{"formula": "GdScO3", "sg": "Pnma", "xc": "r2SCAN", "elongation ratio of the Wulff shape": 1.07, "Wulff shape flatness": 1.03, "⟨γ⟩_Wulff [J m-2]": 1.37, "5 nm particle formation energy [eV/atom]": -3.659}
{"formula": "B2FeMo2", "sg": "No. 127", "xc": "r2SCAN", "elongation ratio of the Wulff shape": 1, "Wulff shape flatness": 1, "⟨γ⟩_Wulff [J m-2]": 3.138, "5 nm particle formation energy [eV/atom]": -0.191, "equilibrium crystal shape (ECS) sphericity Ψ": 0.95}
{"formula": "Ba6Mg23", "sg": "No. 225", "xc": "r2SCAN+rVV10", "elongation ratio of the Wulff shape": 1, "Wulff shape flatness": 1, "fraction of the Wulff shape covered by the predominant {hkl} family [%]": 36, "⟨γ⟩_Wulff [J m-2]": 0.688, "5 nm particle formation energy [eV/atom]": 0.074, "equilibrium crystal shape (ECS) sphericity Ψ": 0.96}
{"formula": "La3Pd5Si", "sg": "No. 74", "xc": "r2SCAN+rVV10", "elongation ratio of the Wulff shape": 1.03, "Wulff shape flatness": 1.06, "fraction of the Wulff shape covered by the predominant {hkl} family [%]": 30, "⟨γ⟩_Wulff [J m-2]": 1.304, "5 nm particle formation energy [eV/atom]": -0.693, "equilibrium crystal shape (ECS) sphericity Ψ": 0.95}
{"formula": "Mo5V", "sg": "No. 65", "xc": "r2SCAN", "elongation ratio of the Wulff shape": 1.02, "Wulff shape flatness": 1, "⟨γ⟩_Wulff [J m-2]": 3.16, "5 nm particle formation energy [eV/atom]": 0.290, "equilibrium crystal shape (ECS) sphericity Ψ": 0.97}
{"formula": "Cs2Bi4Se7", "sg": "P21/m", "xc": "r2SCAN+rVV10", "elongation ratio of the Wulff shape": 1.1, "Wulff shape flatness": 1.064, "fraction of the Wulff shape covered by the predominant {hkl} family [%]": 18, "⟨γ⟩_Wulff [J m-2]": 0.37, "5 nm particle formation energy [eV/atom]": -0.661, "equilibrium crystal shape (ECS) sphericity Ψ": 0.93}
{"formula": "BaNi2F6", "sg": "P-31m", "xc": "r2SCAN+U", "elongation ratio of the Wulff shape": 1, "Wulff shape flatness": 1.06, "⟨γ⟩_Wulff [J m-2]": 0.53, "5 nm particle formation energy [eV/atom]": -2.867, "equilibrium crystal shape (ECS) sphericity Ψ": 0.91}
{"formula": "CTeZr3", "sg": "No. 63", "xc": "r2SCAN", "elongation ratio of the Wulff shape": 1.27, "Wulff shape flatness": 1.5, "fraction of the Wulff shape covered by the predominant {hkl} family [%]": 32.1, "⟨γ⟩_Wulff [J m-2]": 1.31, "5 nm particle formation energy [eV/atom]": -0.691, "equilibrium crystal shape (ECS) sphericity Ψ": 0.89}
{"formula": "Pb4PdRh", "sg": "No. 97", "xc": "r2SCAN+rVV10", "elongation ratio of the Wulff shape": 1.09, "Wulff shape flatness": 1, "fraction of the Wulff shape covered by the predominant {hkl} family [%]": 30, "⟨γ⟩_Wulff [J m-2]": 0.78, "5 nm particle formation energy [eV/atom]": -0.030, "equilibrium crystal shape (ECS) sphericity Ψ": 0.98}
{"formula": "AlCdPd2", "sg": "No. 123", "xc": "r2SCAN", "elongation ratio of the Wulff shape": 1, "Wulff shape flatness": 1.08, "fraction of the Wulff shape covered by the predominant {hkl} family [%]": 43, "⟨γ⟩_Wulff [J m-2]": 1.293, "5 nm particle formation energy [eV/atom]": -0.564, "equilibrium crystal shape (ECS) sphericity Ψ": 0.94}
{"formula": "Zr5Al2C3", "sg": "R-3m", "xc": "r2SCAN", "elongation ratio of the Wulff shape": 1.09, "Wulff shape flatness": 1, "fraction of the Wulff shape covered by the predominant {hkl} family [%]": 43, "⟨γ⟩_Wulff [J m-2]": 1.89, "5 nm particle formation energy [eV/atom]": -0.553, "equilibrium crystal shape (ECS) sphericity Ψ": 0.91}
{"formula": "CMn4", "sg": "No. 221", "xc": "r2SCAN", "elongation ratio of the Wulff shape": 1, "Wulff shape flatness": 1, "fraction of the Wulff shape covered by the predominant {hkl} family [%]": 43, "⟨γ⟩_Wulff [J m-2]": 1.965, "5 nm particle formation energy [eV/atom]": 0.122, "equilibrium crystal shape (ECS) sphericity Ψ": 0.95}